First-principles data

[RPBE//rev-vdW-DF2] reaction RuO(EtCp)* → RuO* + (EtCp)* on Ru(10-15) (remark: this method puts whole depositions too far uphill): reaction energy at infinite separation of the adsorbed species = -0.63 eV
[optB88-vdW//rev-vdW-DF2] reaction Mo(N(CH3)2)4* + O* → Mo(CH3NCH2)(N(CH3)2)3* + OH* on Mo(110) (remark: this method puts whole depositions too far uphill): reaction energy at infinite separation of the adsorbed species = 0.04 eV
[r2SCAN+rVV10] amorphous SiO2 with 4.1 OH/nm², reaction O-[C3H9Si]* + Mo(NMe2)4 → O-Mo(NMe2)3* + [C3H9Si]NMe2 (Mo(NMe2)4 = tetrakis(dimethylamido)molybdenum) at a full inhibitor layer of (dimethylamino)trimethylsilane (bound by SiMe3(NMe2) + H* → SiC3H9* + C2H7N; 2.8 per nm²), 1.45 nm² supercell (remark: not checked against measurements; its electronic state is in doubt; one patch of a glass that a learned potential made; the slab has a lower form): energy of the adsorbed products relative to the separated reactants = 1.14 eV
[r2SCAN+rVV10] H-passivated Si(001)-(2×1) with +3.0% biaxial in-plane strain, reaction H* + H* → H2(g) (recombinative desorption) at the two atoms of one dimer (Si-H and Si-H), 2.51 nm² surface cell (remark: not checked against measurements): reaction energy ΔE_r to the isolated products = 2.17 eV, pre-desorption reaction energy (to adsorbed products) = 2.14 eV, energy needed to release the adsorbed product into the gas phase = 0.03 eV